With TPSS, we obtain for molybdenum monophosphide (MoP) (space group #129) (remark: doubtful: it includes the strain energy of another functional's geometry) an energy relative to the P63/mmc structure of 139.7 meV/atom.
With DFT-LDA, we obtain for HfZr2S6 (space group Immm) an energy of formation of -1.44 eV/atom.
With DFT (PBEsol), we obtain for ordered Ge0.25Si0.75O2 (space group #5) a volume of 14.6 Å³/atom.
Calculations on a free-standing 2D crystal of VSnSe4 with DFT (PBE) yield a lattice constant a of 3.556 Å, a lattice constant b of 6.662 Å, a mean distance to the nearest neighbour of 2.561 Å and a height between the outermost atoms of 3.142 Å.
Calculations on ZnSiSb2 (space group #123) with DFT (PBE) yield a volume of 22.5 Å³/atom.
Calculations on NbSn2S6 (space group #164) (6 GPa) with rev-vdW-DF2 yield a volume of 19.3 Å³/atom.
With DFT (PBEsol), we obtain for GaAl3N4 (space group P-43m) (-3% biaxial strain in the (001) plane) a density of 4.135 g/cm³, a mean distance to the nearest neighbour of 1.884 Å, a shortest distance from Al to its first shell of neighbours of 1.877 Å, a longest distance from Al to its first shell of neighbours of 1.878 Å and a strain normal to the (001) plane of 3.093 %.
With GW (G0W0 from PBEsol), we obtain for HfZr3O8 (space group P-4m2) (+2.25% biaxial strain in the (100) plane, other dimensions held) a calculated band gap of 5.68 eV.
With DFT (PBE), we obtain for InBAsSb (space group #25) a lowest optical phonon at the zone centre (negative if imaginary) of 37.15 cm⁻¹.
Calculations on Ta3Nb3C2S4 (space group #164) with rev-vdW-DF2 yield a density of states within about 0.4 eV of the Fermi level of 0.688 states/eV per atom.
With DFT (PBEsol), we obtain for Lu2GaAlO6 (space group #146) a shear modulus (Hill average) of 80.76 GPa, a Young's modulus (Hill average) of 211.8 GPa, an elastic constant C11 of 326.8 GPa, an elastic constant C12 of 152.7 GPa, an elastic constant C13 of 124.3 GPa and an elastic constant C33 of 250.1 GPa.
With PET-OMat-S (machine-learned potential), we obtain for AuAg3In3Ga (space group Amm2) (-1% biaxial strain in the (010) plane) a volume of 20.3 Å³/atom.